RPBE on r²SCAN geometries predicts that W migration by the interstitial mechanism in TiN (Fm-3m) (remark: not checked against measurements) has a 3D migration barrier of 1.24 eV and a solution energy at the highest saddle point, relative to bulk W of 12.11 eV.
GGA-PBEsol gives diffusion of the pair of substitutional Cr and a vacancy on Al sites along the (01-12) twin boundary in corundum Al2O3 (charge -3) (remark: not checked against measurements; no finite-size charge correction) a barrier height for diffusive migration along [2-1-10] of 1.52 eV, a barrier height for diffusive migration along [01-1-1] of 2.16 eV and a migration barrier along the easiest direction, referenced to bulk of -1.39 eV.